Calculated properties

Si dangling bond (backed by two Si and one O) near the interface of SiO2 on Si(001) (model 3), 0.7 Å into the Si from interface 2, total charge 0, reaction: Si• + H2O → Si-OH + H by HSE (remark: one path at one site in one model; the released atom ends up bonded, not free; an end point may not be fully relaxed; more than one step, with one saddle converged; the path dips below its end; not checked against measurements) -> backward barrier 0.89 eV
an O vacancy near the interface of amorphous SiO2 on amorphous InGaZnO4, 3.1 Å into the amorphous InGaZnO4 from interface 2, total charge 0, reaction: the O vacancy + H2 → 2 H on its cations by HSE (remark: one path at one site in one model; an end point may not be fully relaxed; more than one step, with one saddle converged; the path dips below its end; not checked against measurements) -> backward barrier 1.03 eV
O vacancy near the interface of amorphous Al2O3 on bixbyite In2O3(001), 1.2 Å into the amorphous Al2O3 from interface 1, total charge +2, reaction: H in the O vacancy + H on a nearby anion → the vacancy + H2 by HSE (remark: one path at one site in one model; not checked against measurements) -> backward barrier 0.44 eV
chlorinated m-HfO2(-111), Cl areal density 9.2 × 10¹⁴ cm⁻², ligand transfer Cl* + Sn(acac)2 → acac* + SnCl(acac), which hands acac to a top Hf atom (originally bonded to 4 O and 3 Cl), 1.31 nm² cell by r2SCAN+rVV10 (remark: this method missed its lab check on barriers; a far lower form of the product probably exists; a lower path may exist; includes the strain of a crowded layer; the saddle may be that of another motion) -> backward barrier from the adsorbed product state 1.33 eV
near-interface trivalent silicon (two N back bonds, one O back bond), Si4O5N2 on Si(001), 4.1 Å into the amorphous Si4O5N2 from interface 1, total charge 0, reaction: Si-H + HF → Si-F + H2 by r²SCAN (remark: one path at one site in one model; an end point may not be fully relaxed; more than one step, with one saddle converged; the products have a lower arrangement; not checked against measurements) -> backward barrier 1.89 eV
Si(110), with one F on each top Si atom, etch step (*Si)SiF3 → *SiF + SiF2(g) (SiF2 leaving; once the site has reacted with 2 F2), 1.25 nm² cell by HSE06-D3(BJ)//r2SCAN+rVV10 with a CCSD(T) cluster correction (remark: r2SCAN+rVV10 missed its lab check on barriers; may include the relief of strain in an etched pit) -> backward barrier from the surface-bound products 0.86 eV
β-Si3N4(0001) slab capped with 6.0 NH2/nm² and 6.0 NH/nm², etch step (*N)2(*NH)SiBr + HF(g) + H2O(g) → (*N)2SiBrF···*NH2 + H2O(g) (HF adding across the Si-N back bond (to *NH), with H2O as the proton's relay), 1.50 nm² cell by HSE06-D3(BJ)//r2SCAN+rVV10 with a ωB97M-V cluster correction (remark: r2SCAN+rVV10 missed its lab check on barriers; other bonds change too; the product isn't quite the equation's) -> backward barrier from the surface-bound products 2.38 eV
O vacancy in the vicinity of the a-InGa3Zn2O8/a-Al2O3 interface, 1.2 Å into the amorphous Al2O3 from interface 1, total charge 0, reaction: the O vacancy + H2 → 2 H on its cations by HISS (remark: one path at one site in one model; the products have a lower arrangement; not checked against measurements) -> backward barrier 1.04 eV, ΔE_rxn -0.50 eV
hydroxylated rutile SnO2(110), with 4.7 terminal OH and 4.7 bridging OH per nm², reaction O-H* + O-Sn(NMe2)3* → (O)2Sn(NMe2)2* + HNMe2 (later ligand exchange; following O-H* + Sn(NMe2)4 → O-Sn(NMe2)3* + HNMe2; the grafted Sn is bonded to one O and one OH of the surface), 1.29 nm² cell by rev-vdW-DF2//r2SCAN+rVV10 (remark: r2SCAN+rVV10 missed its lab check on barriers; a lower path may exist; other bonds change too; sensitive to the slab's thickness) -> backward barrier from the adsorbed products 0.47 eV, overall kinetic barrier for reaction and desorption (largest cumulative climb between any state and a later one) 0.80 eV
dangling bond on a Si atom with two Si-Ge bonds and one Si-O bond near the interface of a HfO2/SiO2 gate stack on Si0.75Ge0.25(001) pseudomorphically strained to Si, 0.4 Å into the Si0.75Ge0.25 from interface 4, the lower (001) face of Si0.75Ge0.25 against SiO2, total charge 0, reaction: Si-H + H2O → Si-OH + H2 by RPBE (remark: one path at one site in one model; the products have a lower arrangement; not checked against measurements) -> backward barrier 1.37 eV, ΔE_rxn 0.91 eV
Si dangling bond back-bonded to two Si and one O near the interface of the HfO2/SiO2/Si(001) stack, 0.5 Å into the Si from interface 4, the lower (001) face of Si against SiO2, total charge -1, reaction: Si-H + H in a bond of the channel → bare Si + H2 by HISS (remark: one path at one site in one model; the bonds that change differ from those named; the products have a lower arrangement; the same calculation in HSE06 missed its lab check) -> backward barrier 0.81 eV, ΔE_rxn 0.97 eV
fluorinated monoclinic ZrO2(-111), with 18.0 F per nm², etch step *ZrF5 + *O + HF(g) + H2O(g) → *ZrF5-F + *O-H + H2O(g) (HF splitting its H-F bond over ZrF5 and O, with H2O as the proton's relay), 1.33 nm² cell by RPBE//r2SCAN+rVV10 (remark: not checked against measurements; a barrierless path may exist; a higher saddle may lie on the way; other bonds change too; the product is barely a minimum; the product isn't quite the equation's; the saddle covers only a later part of the step; the saddle covers only part of the step; the saddle may be that of another motion; the surface is metastable, as it has a lower form) -> backward barrier from the adsorbed product state -0.17 eV